Computed values

Formula; Space group; Case; Functional; Remark; Result
α-Bi2SeO5; Aem2; +0.8% uniaxial strain along [001]; rVV10; -; "energy relative to the unstrained cell 0.300 meV/atom; uniaxial stress, positive in tension 0.730 GPa"
AgHg2GaS4; I-42m, tetragonal; +1% biaxial strain in the (001) plane; PET-OMat-S (machine-learned potential); -; "energy relative to the unstrained cell 0.736 meV/atom; mean in-plane stress, positive in tension 0.484 GPa"
ScGeSbTe4; R3m, rhombohedral; +3% biaxial strain in the (0001) plane, other dimensions held; rVV10; -; "energy relative to the unstrained cell 14.99 meV/atom; mean in-plane stress, positive in tension 2.413 GPa"
orthorhombic LaGaO3; Pnma, orthorhombic; +0.75% biaxial strain in the (001) plane; r²SCAN; -; "energy relative to the unstrained cell 1.162 meV/atom; mean in-plane stress, positive in tension 2.090 GPa"
Rb2TlInO4; P2/m, monoclinic; +2% biaxial strain in the (010) plane, other dimensions held; r2SCAN+D3(BJ)-ATM; -; "energy relative to the unstrained cell 7.951 meV/atom; mean in-plane stress, positive in tension 3.769 GPa"
Mg5ZnTe6; P-31m, trigonal; -1% uniaxial strain along [0001]; SG4; -; "energy relative to the unstrained cell 0.650 meV/atom; uniaxial stress, positive in tension -0.816 GPa"
MoO3-II; P21/m, monoclinic; -0.75% uniaxial strain along [001]; r2SCAN+rVV10; -; "energy relative to the unstrained cell 0.085 meV/atom; uniaxial stress, positive in tension -0.301 GPa"
rock salt CdS; -; +1% biaxial strain in the (110) plane; rVV10; -; "energy relative to the unstrained cell 1.627 meV/atom; mean in-plane stress, positive in tension 1.225 GPa"
YLuV2Se8; I-4, tetragonal; -0.75% biaxial strain in the (001) plane; BLYP; -; "energy relative to the unstrained cell 0.700 meV/atom; mean in-plane stress, positive in tension -0.592 GPa"
r-BN; R3m, rhombohedral; -2% uniaxial strain along [11-20]; LDA; -; "energy relative to the unstrained cell 9.795 meV/atom; uniaxial stress, positive in tension -18.17 GPa"
PuCl3; P63/m; +4.5% biaxial strain in the (0001) plane, other dimensions held; PET-OMat-S (machine-learned potential); -; "energy relative to the unstrained cell 17.60 meV/atom; mean in-plane stress, positive in tension 2.056 GPa"
Cd3HgS2Se2; R3m, rhombohedral; +2.25% shear strain between [0001] and [11-20]; r²SCAN; -; "energy relative to the unstrained cell 0.573 meV/atom; shear stress 0.300 GPa"
scheelite-type LuVO4; I41/a; -2.4% biaxial strain in the (110) plane; r2SCAN-L; -; "energy relative to the unstrained cell 9.834 meV/atom; mean in-plane stress, positive in tension -5.229 GPa"
BeZn2STe2; P63mc, hexagonal; +3% biaxial strain in the (11-20) plane; r²SCAN; -; "energy relative to the unstrained cell 16.07 meV/atom; mean in-plane stress, positive in tension 3.529 GPa"
Sc2GaN3; I4/mmm, tetragonal; -1% biaxial strain in the (001) plane; GGA-PBEsol; -; "energy relative to the unstrained cell 2.909 meV/atom; mean in-plane stress, positive in tension -4.190 GPa"
Al2B3N5; R3m, rhombohedral; -1.5% biaxial strain in the (0001) plane; PET-MAD-S 1.6 (machine-learned potential); -; "energy relative to the unstrained cell 7.577 meV/atom; mean in-plane stress, positive in tension -10.89 GPa"
dhcp Pd; -; +0.8% uniaxial strain along [11-20]; GFN1-xTB (tight binding); -; "energy relative to the unstrained cell -0.100 meV/atom; uniaxial stress, positive in tension 0.143 GPa"
K2YO6I; Fm-3m; +1% biaxial strain in the (001) plane; r2SCAN+rVV10; -; "energy relative to the unstrained cell 2.216 meV/atom; mean in-plane stress, positive in tension 3.052 GPa"
GeSi7C2; R3m, rhombohedral; -2% biaxial strain in the (0001) plane; PET-MAD-S 1.6 (machine-learned potential); -; "energy relative to the unstrained cell 8.388 meV/atom; mean in-plane stress, positive in tension -4.155 GPa"
CdZnS2; P3m1, trigonal; +2% biaxial strain in the (0001) plane, other dimensions held; GGA-PBEsol; -; "energy relative to the unstrained cell 6.867 meV/atom; mean in-plane stress, positive in tension 2.715 GPa"
Ga3AlP2As2; Fmm2; +3.6% shear strain between [010] and [001]; TM; doubtful: the cell isn't fully relaxed; "energy relative to the unstrained cell 4.870 meV/atom; shear stress 2.229 GPa"
Cs2BaCaZnSe4; Cm; +1% biaxial strain in the (010) plane; r²SCAN; -; "energy relative to the unstrained cell 0.681 meV/atom; mean in-plane stress, positive in tension 0.293 GPa"
AgZn2GaSe4; I-42m, tetragonal; -1.2% uniaxial strain along [110]; GGA-PBEsol; -; "energy relative to the unstrained cell 0.715 meV/atom; uniaxial stress, positive in tension -0.819 GPa"
TeSe3O; P1, triclinic; +2% biaxial strain in the (010) plane, other dimensions held; GGA-PBEsol; -; "energy relative to the unstrained cell 1.966 meV/atom; mean in-plane stress, positive in tension 0.592 GPa"
PbCd2SeTe2; Cm, monoclinic; +1.5% uniaxial strain along [010], other dimensions held; PET-OMAD-S (machine-learned potential); -; "energy relative to the unstrained cell 1.213 meV/atom; uniaxial stress, positive in tension 0.724 GPa"
SnSi4Ge2C; Cm; -4.5% biaxial strain in the (001) plane; optPBE-vdW; doubtful; energy relative to the unstrained cell 34.31 meV/atom
B2 KH; -; +1.2% biaxial strain in the (001) plane; r²SCAN; -; "energy relative to the unstrained cell 0.916 meV/atom; mean in-plane stress, positive in tension 0.623 GPa"
AcScTeO6; P312, trigonal; +2% uniaxial strain along [0001], other dimensions held; MACE-MPA-0+D3(BJ) (machine-learned potential); -; "energy relative to the unstrained cell 2.828 meV/atom; uniaxial stress, positive in tension 3.057 GPa"
HgP2; Pna21, orthorhombic; -1.5% uniaxial strain along [001]; r²SCAN; -; "energy relative to the unstrained cell 1.074 meV/atom; uniaxial stress, positive in tension -0.981 GPa"
Cd4SSe3; Pm, monoclinic; +0.8% biaxial strain in the (001) plane; revTPSS; -; "energy relative to the unstrained cell 0.574 meV/atom; mean in-plane stress, positive in tension 0.512 GPa"
CaMgO2; Pmmn, orthorhombic; +1.6% biaxial strain in the (001) plane; PET-MAD-S 1.6 (machine-learned potential); -; "energy relative to the unstrained cell 5.174 meV/atom; mean in-plane stress, positive in tension 4.380 GPa"
B19 MoRh; Pmma; +2.4% uniaxial strain along [010]; PET-OMAD-S (machine-learned potential); -; "energy relative to the unstrained cell 8.854 meV/atom; uniaxial stress, positive in tension 8.491 GPa"